{"formula": "monoclinic HfO2", "case": "nitrogen–copper complex (N_O–Cu_i), charge -1, spin 1/2, on the O site with 4 Hf at a mean 2.20 Å, about C1 symmetry, nucleus: Cu with 3 O at 1.97 to 2.24 Å, 1 N at 2.11 Å and 6 Hf at 2.63 to 2.82 Å, part of the defect and with the most spin", "xc": "HSE06", "remark": "not checked against measurements; this charge is never the stable one", "quadrupole coupling eQVzz/h of ⁶³Cu [MHz]": -12.0, "field-gradient asymmetry η": 0.83}